{"compound": "β-K2Te2", "space_group": "P63/mmc", "system": "electrons", "method": "r²SCAN + SOC", "remark": "The undoped crystal's own electrons and holes change the coefficient by 10 μV/K or more up to 10¹⁸ per cm³ at 900 K, and the second set's often at heavier doping and lower temperature too. Those values hang on the gap, and on giving electrons and holes the same relaxation time. r2SCAN usually makes a gap too narrow. HSE06 gives these bands a gap of 1.19 eV", "thermoelectric power (TEP) at 300 K with doping of 1e+21 per cubic centimetre [μV/K]": -34}
{"compound": "VN contact to Cd2SeTe(001)", "method": "r²SCAN", "interfacial energy [J m⁻²]": 1.01}
{"compound": "AmO6Ra2Ta", "space_group": "#148", "method": "r²SCAN", "volume per atom [Å³/atom]": 16}
{"compound": "AgLa3Se7Si", "space_group": "#173", "system": "Mn at the La position (MnLa), in the growth environment that most promotes this defect", "method": "r²SCAN with HSE06 band edges", "remark": "further charges may be stable", "formation energy for EF in the middle of the band gap [eV]": 1.06}
{"compound": "Fm-3m ThO2(110) on P-4m2 AlInAs2(001) [zincblende (100)]", "method": "r²SCAN+rVV10 with HSE06 band edges", "remark": "this method missed its lab check", "Ev(ThO2) - Ev(AlInAs2) [eV]": -3.95, "Ec(ThO2) - Ec(AlInAs2) [eV]": 0.68}
{"compound": "FeIrRh2", "space_group": "#65", "system": "193Ir Mössbauer spectrum", "method": "r²SCAN", "quadrupole splitting (QS) at the Ir site [mm/s]": -0.48, "zz component of the Ir electric-field-gradient tensor in its principal axis system [×10²¹ V/m²]": -3.10, "EFG asymmetry parameter η at the Ir site": 0.17}
{"compound": "AlPtSrZn2", "space_group": "#44", "method": "r²SCAN", "zz component of the Pt electric-field-gradient tensor in its principal axis system [×10²¹ V/m²]": -7.13, "EFG asymmetry parameter η at the Pt site": 0.34}
{"compound": "Sr2La3Ti2O10", "space_group": "Pm", "method": "r²SCAN+U", "minimum titanium–oxygen bond distance d_min [angstrom]": 1.89, "minimum lanthanum–oxygen bond distance d_min [angstrom]": 2.28, "minimum strontium–oxygen bond distance d_min [angstrom]": 2.48}